Calculated properties

At the r2SCAN+rVV10 level, the orthorhombic TlI (010)/cubic Si (111) interface, coincidence cell 2 shows a closest atomic contact across the interface of 2.61 Å.
According to r2SCAN+rVV10, the L12 Ni3Si (100)/trigonal CdAs2O6 (10-12) interface has a closest atomic contact across the interface of 1.85 Å and an interface dipole of -0.515 eV.
At the r2SCAN+rVV10 level, the fcc Pd (110)/orthorhombic BaH2 (100) interface shows a closest atomic contact across the interface of 1.60 Å and an interface dipole of 1.45 eV.
According to r2SCAN+rVV10, the cubic TiC (100)/orthorhombic BaZnOS (010) interface has a closest atomic contact across the interface of 2.62 Å and an interface dipole of 0.271 eV.
At the r2SCAN+rVV10 level, the defect chalcopyrite ZnIn2Se4 (100)/SiO2 (001) (P41212) interface shows a closest atomic contact across the interface of 2.04 Å.
According to r2SCAN+rVV10, Im-3m K(110) on P21/m HfSe3(001) has a closest atomic contact across the interface of 3.16 Å and an interface dipole of -2.61 eV.
According to r2SCAN+rVV10, the cubic BaNbO3 (110)/cubic InP (110) interface has a closest atomic contact across the interface of 2.25 Å and an interface dipole of -1.01 eV.
At the r2SCAN+rVV10 level, I4/mcm Pt3Ge(112) on F-43m SiC(110) shows a closest atomic contact across the interface of 1.95 Å and an interface dipole of -0.322 eV.